DFT results

compound; space group; case; method; lowest zone-center optical phonon frequency from r2SCAN (imaginary modes shown as negative) [cm^-1]; r2SCAN frequency of the highest-lying Γ phonon before the LO-TO correction [cm^-1]; lowest r2SCAN vibrational frequency among modes that double the unit cell (negative for an imaginary mode) [cm^-1]; phonon ω_min (r2SCAN, negative if imaginary, else 0) [cm^-1]; upper limit of the r2SCAN phonon spectrum [cm^-1]; first moment of the normalized r2SCAN phonon density of states [cm^-1]
LiHoMgWN4; Pc; -; r2SCAN, harmonic; 82; 892; 37; 0; 918; 392
Sc3AlB; Pm-3m; -; r2SCAN, harmonic; 143; 463; 63; 0; 528; 235
Re3Ni; Pm-3m; element: Ni; r2SCAN, harmonic; 115; 213; 94; 0; 233; 155
Cs2Te3; Cmc21; -; r2SCAN, harmonic; 29; 167; 18; 0; 168; 67